Computed values

crystal & space group & theory & result \\
\hline
Ba7Cl2F12 & P-6 & DFT-r2SCAN & average on-site force constant of Ba 113 N/m; average on-site force constant of Cl 41 N/m; average on-site force constant of F 57 N/m \\
CuInSeS & I212121, no. 24 & DFT-r2SCAN & average on-site force constant of Cu 56 N/m; average on-site force constant of In 140 N/m; average on-site force constant of Se 130 N/m; average on-site force constant of S 136 N/m \\
Pb3(AsO4)2 & P21/c & DFT-r2SCAN & average on-site force constant of Pb 90 N/m; average on-site force constant of As 746 N/m; average on-site force constant of O 221 N/m \\
C16H12MnN8 & C2/c, no. 15 & r2SCAN+rVV10 & average on-site force constant of Mn 120 N/m; average on-site force constant of C 833 N/m; average on-site force constant of N 618 N/m; average on-site force constant of H 228 N/m \\
ZrSn2 & Fddd, no. 70 & DFT-r2SCAN & average on-site force constant of Zr 135 N/m; average on-site force constant of Sn 109 N/m \\
RbLuSe2 & R-3m & r2SCAN+rVV10 & average on-site force constant of Rb 38 N/m; average on-site force constant of Lu 119 N/m; average on-site force constant of Se 94 N/m \\
MnUO4 & Imma, no. 74 & r2SCAN+U & average on-site force constant of Mn 124 N/m; average on-site force constant of U 610 N/m; average on-site force constant of O 159 N/m \\
Ba2TaMoN5 & Cmc21 & DFT-r2SCAN & average on-site force constant of Ba 107 N/m; average on-site force constant of Ta 435 N/m; average on-site force constant of Mo 679 N/m; average on-site force constant of N 230 N/m \\
Co2FeGa & Fm-3m & DFT-r2SCAN & average on-site force constant of Co 182 N/m; average on-site force constant of Fe 178 N/m; average on-site force constant of Ga 177 N/m \\
Sr2CaWO6 & P21/c & DFT-r2SCAN & average on-site force constant of Sr 107 N/m; average on-site force constant of Ca 175 N/m; average on-site force constant of W 597 N/m; average on-site force constant of O 192 N/m \\
AlSiAsSe & P3m1, no. 156 & r2SCAN+rVV10 & average on-site force constant of Al 171 N/m; average on-site force constant of Si 203 N/m; average on-site force constant of As 161 N/m; average on-site force constant of Se 143 N/m \\
Mg3NiO4 & Pm-3m & r2SCAN+U & average on-site force constant of Mg 188 N/m; average on-site force constant of Ni 209 N/m; average on-site force constant of O 194 N/m \\
In2Ga3P3S3 & Pmm2 & DFT-r2SCAN & average on-site force constant of In 159 N/m; average on-site force constant of Ga 170 N/m; average on-site force constant of P 197 N/m; average on-site force constant of S 132 N/m \\
tetragonal PbTiO3 & P4mm & DFT-r2SCAN & average on-site force constant of Pb 105 N/m; average on-site force constant of Ti 390 N/m; average on-site force constant of O 173 N/m \\
YB4 & P4/mbm & DFT-r2SCAN & average on-site force constant of Y 145 N/m; average on-site force constant of B 322 N/m \\
CaTaWO6 & P42nm, no. 102 & r2SCAN+U & average on-site force constant of Ca 157 N/m; average on-site force constant of Ta 469 N/m; average on-site force constant of W 523 N/m; average on-site force constant of O 225 N/m \\
SrEr2O4 & Pnma & DFT-r2SCAN & average on-site force constant of Sr 122 N/m; average on-site force constant of Er 256 N/m; average on-site force constant of O 153 N/m \\
C-type Dy2O3 & - & DFT-r2SCAN & average on-site force constant of Dy 256 N/m; average on-site force constant of O 170 N/m \\
Ba3ZnRu2O9 & P-3m1, no. 164 & DFT-r2SCAN & average on-site force constant of Ba 117 N/m; average on-site force constant of Zn 102 N/m; average on-site force constant of Ru 505 N/m; average on-site force constant of O 162 N/m \\
MgCrF4 & C2/c & r2SCAN+U & average on-site force constant of Mg 189 N/m; average on-site force constant of Cr 239 N/m; average on-site force constant of F 125 N/m \\
EuGaSn & P63/mmc, no. 194 & DFT-r2SCAN & average on-site force constant of Eu 72 N/m; average on-site force constant of Ga 93 N/m; average on-site force constant of Sn 99 N/m \\
Sr2FeGaO5 & Cmc21, no. 36 & r2SCAN+U & average on-site force constant of Sr 135 N/m; average on-site force constant of Fe 229 N/m; average on-site force constant of Ga 354 N/m; average on-site force constant of O 172 N/m \\
GaAl2N3 & Cc, no. 9 & DFT-r2SCAN & average on-site force constant of Ga 304 N/m; average on-site force constant of Al 352 N/m; average on-site force constant of N 334 N/m \\
HfSiS & P4/nmm, no. 129 & DFT-r2SCAN & average on-site force constant of Hf 210 N/m; average on-site force constant of Si 176 N/m; average on-site force constant of S 157 N/m \\
ScSiTe3 & P-31m, no. 162 & r2SCAN+rVV10 & average on-site force constant of Sc 100 N/m; average on-site force constant of Si 213 N/m; average on-site force constant of Te 101 N/m \\
KSrVO4 & P212121, no. 19 & DFT-r2SCAN & average on-site force constant of K 47 N/m; average on-site force constant of Sr 104 N/m; average on-site force constant of V 840 N/m; average on-site force constant of O 225 N/m \\
BaZn2(BO3)2 & P-1, no. 2 & DFT-r2SCAN & average on-site force constant of Ba 91 N/m; average on-site force constant of Zn 192 N/m; average on-site force constant of B 614 N/m; average on-site force constant of O 320 N/m \\
MgCrBO4 & Pnma, no. 62 & r2SCAN+U & average on-site force constant of Mg 170 N/m; average on-site force constant of Cr 415 N/m; average on-site force constant of B 454 N/m; average on-site force constant of O 313 N/m \\
CaP2S6 & C2/c & DFT-r2SCAN & average on-site force constant of Ca 64 N/m; average on-site force constant of P 354 N/m; average on-site force constant of S 151 N/m \\
pyrite-type MnTe2 & Pa-3 & r2SCAN+rVV10 & average on-site force constant of Mn 61 N/m; average on-site force constant of Te 92 N/m \\
La2CuRhO6 & R-3, no. 148 & DFT-r2SCAN & average on-site force constant of La 154 N/m; average on-site force constant of Cu 213 N/m; average on-site force constant of Rh 453 N/m; average on-site force constant of O 147 N/m \\
InAsSe & Pnma, no. 62 & r2SCAN+rVV10 & average on-site force constant of In 132 N/m; average on-site force constant of As 124 N/m; average on-site force constant of Se 108 N/m \\